Compound  Space group  Case  Theory  Remark  Smallest-magnitude principal value of the ¹¹⁵In hyperfine tensor [MHz]  Indium-115 hyperfine tensor eigenvalue with the second-largest absolute value [MHz]  Largest-magnitude principal value of the ¹¹⁵In hyperfine tensor [MHz]
bixbyite indium(III) oxide  -  In-site Ca, charge +1, spin 1, on the In site with 6 O at a mean 2.18 Å, about Ci symmetry, nucleus: In with 6 O at 2.12 to 2.32 Å, 4.81 Å from the atom with the most spin, mean of 2 alike  HSE06  a lower, rearranged state exists; the isotropic part lacks core polarization  -28.4  -30.4  -30.6
IGZO  P2/m  In vacancy, Ga and Zn ordered in rows, charge -1, spin 1, on the In site with 6 O at a mean 2.19 Å, about C2h symmetry, nucleus: In with 6 O at 2.15 to 2.21 Å, 3.82 Å from the atom with the most spin, mean of 2 alike  HSE06  this charge is never the stable one; the isotropic part lacks core polarization  -0.76  -1.34  -1.40